Calculated properties

Crystal; Symmetry; System; Functional; Result
trigonal Rh2Ga2Ge; #164; substitutional aluminum impurity at the gallium site, 1 in 12; hybrid DFT (HSE06); substitution energy -0.59 eV
tetragonal CaAu4Cd2; #139; (100)-oriented surface, 10.6 Å film; DFT-PBEsol; surface energy 1.14 J/m2